r²SCAN run on GaFe₈ [No. 148] finished: bulk modulus K = 166 GPa
GGA-PBEsol run on CoAuSn2 [P-3m1] finished: bulk modulus K = 121 GPa